Calculated properties

Crystal & Space group & System & Theory & Remark & Result \\
\hline
amorphous InGaZnO4 with 6.9 OH per nm² & - & reaction O-H* + O-SiH(NMe2)2* → (O)2SiH(NMe2)* + HNMe2 (later ligand exchange; following O-H* + SiH(NMe2)3 → O-SiH(NMe2)2* + HNMe2; the grafted Si is bonded to one O of the surface), 1.16 nm² cell & r²SCAN+rVV10 & may be largely strain; one patch of a glass that a learned potential made & zero-point correction to the reaction energy (to the separated products) -0.04 eV \\
elementary step OCH(O)NCHO* + * → OCHNCHO* + O* on Cu(111) & - & - & rev-vdW-DF2 & this method missed its lab check & activation barrier from the adsorbed reactant 0.29 eV \\
CH$_2$OH⁻ + CF$_3$ fragmentation channel in DEA to gaseous CF$_3$CH$_2$OH & - & parent molecule: 2,2,2-trifluoroethanol & ωB97M-V//ωB97X-D3(BJ) & not checked against measurements & thermochemical threshold energy at 0 K 4.34 eV \\
amorphous Ga-Zn mixed oxide with a molar Ga-to-Zn ratio of 1:1 & - & Zn atom (neighbours O at 1.93, 1.94 and 1.97 Å; nearest metal Ga at 3.09 Å; 1.9 Å from the defect) at an O vacancy (charge +1; the missing O was bonded to 2 Ga and 1 Zn; nearest metals Ga at 1.9 Å, Zn at 1.9 Å, Ga at 2.5 Å, Zn at 3.0 Å and Ga at 3.4 Å) & HSE06 on r²SCAN geometries & not checked against measurements; a learned potential made the glass; the isotropic part lacks core polarization; this form is never the stable one in HSE06 & isotropic ⁶⁷Zn hyperfine coupling 105 MHz; principal ⁶⁷Zn hyperfine value (smallest in size) 97.0 MHz; principal ⁶⁷Zn hyperfine value (middle in size) 99.0 MHz; principal ⁶⁷Zn hyperfine value (largest in size) 119 MHz \\
the gas-phase dissociation Sn(allyl) → Sn + allyl & - & - & r²SCAN-D4//ωB97X-D3(BJ) & not checked against measurements; an atom's spin-orbit lowering may be too small & bond dissociation energy at 0 K 2.00 eV \\
cubic BN & - & beryllium incorporated on the boron sublattice, [defect] = 1×10²⁰ cm⁻³, q = -1, ignoring scattering from mobile carriers & r²SCAN + T-matrix and Boltzmann transport & this method missed its lab check on dopants that give free carriers; the defect's scattering is probably a little low & lattice thermal conductivity at 300 K (with only the defect's force-constant change) 685 W/(m K) \\
cubic Ta & Im-3m & Be substituting for Ta at the unstable stacking fault for 1/2[1-11] slip on (110) & PBEsol on r²SCAN geometries & not checked against measurements & segregation energy (on the site nearest the fault plane, negative if bound) -0.223 eV \\
SiI$_3$N(CH$_3$)$_2$_ads → SiI$_2$N(CH$_3$)$_2$_ads + I_ads on silicon-terminated Mo$_3$Si(110) & - & - & optB88-vdW//rev-vdW-DF2 & not checked against measurements; an adsorbate has partly split & reaction energy (each species adsorbed separately) -1.47 eV \\
Ge-I & - & oxygen-boron pair ($\mathrm{O_{i}}$–$\mathrm{B_{Ge}}$), charge-state-specific ground-state geometry & DD-r²SCAN & - & lowest principal value of the elastic dipole (positive if it expands the crystal) (charge -1, Fermi level at the valence band top) -6.2 eV; middle principal value of the elastic dipole (positive if it expands the crystal) (charge -1, Fermi level at the valence band top) -6.1 eV; highest principal value of the elastic dipole (positive if it expands the crystal) (charge -1, Fermi level at the valence band top) 6.8 eV \\
initially bare TiN(100), then modified (N replaced by 2 O: 5.6 per nm²) & - & recoil ejection of O from the surface, T = 0 K, cell area A = 0.71 nm², E$_{recoil}$ = 11.93 eV, outward and ⊥ surface, O bound to 2 substrate Ti atoms, height −0.02 Å relative to the topmost atom, single trajectory & r²SCAN molecular dynamics & - & kinetic energy of the O along the normal (at 43.87 fs) 2.46 eV; kinetic energy of the O along the normal (at 53.8 fs) 1.96 eV; kinetic energy of the O along the normal (at 64.36 fs) 1.66 eV \\
first transition state in the aqueous cleavage of the Si-O bond of SiH(OH)2-OSiH3 (a cluster model of hydrogen silsesquioxane) by OH⁻ & - & 3 further explicit waters, etchant at 1 mol/L, associative path; at this point: Si-O forms & B3LYP-D4/C-PCM & - & Si-O distance (bond to the leaving group) 1.678 Å; magnitude of the imaginary frequency 130 cm-1; Si-O distance (forming bond) 2.478 Å; angle between the forming bond and the bond to the leaving group 175 degrees \\
tetragonal IrO$_2$ & P4$_2$/mnm & Fuchs–Sondheimer p = 0, no grain-boundary scattering, averaged over orientations & r²SCAN + a Boltzmann size-effect model & not checked against measurements; its bulk resistivity comes from a calculation that missed its lab check & thin-film resistivity at 295 K (5 nm thick) 20.4 μΩ cm; thin-film resistivity at 295 K (10 nm thick) 14.9 μΩ cm; thin-film resistivity at 295 K (20 nm thick) 11.9 μΩ cm; thin-film resistivity at 295 K (50 nm thick) 9.99 μΩ cm \\
gas-phase dissociative ionization e⁻ + Hf(NEt2) → Hf⁺ + NEt2 + 2 e⁻ & - & - & CCSD(T)//ωB97X-D3(BJ) & not checked against measurements; an atom's spin-orbit lowering may be too small & thermochemical threshold energy at 0 K 10.42 eV \\
Si(100)-(2×1), with one Cl on each dimer atom & - & etch step (*Ge)SiCl3 + Cl(g) → *Ge• + SiCl4(g) (Cl• breaking the last Si-Ge back bond, from the Si side; once the site has reacted with 2 Cl2; Ge in place of three of the site's Si neighbours), 1.18 nm² cell & HSE06-D3(BJ)//r²SCAN+rVV10 with a ωB97M-V cluster correction & r2SCAN+rVV10 missed its lab check on barriers; a lower path may exist; includes the strain of a crowded layer; semilocal DFT tends to lower or remove radicals' barriers; without the halogen atom's spin-orbit coupling & transition-state energy (relative to the separated reactants) 0.61 eV \\
conversion of adsorbed CH$_3$C(O)O and adsorbed oxygen into adsorbed CH$_2$C(O)O and adsorbed OH on Mo(321) & - & - & RPBE//rev-vdW-DF2 & - & activation barrier from the separately adsorbed reactants 1.78 eV \\
Ni2Al3 & P-3m1 & interstitial Al & PBEsol + defect scattering theory & not checked against measurements & residual resistivity in the dilute limit (averaged over directions) 4.23 μΩ cm per at.% \\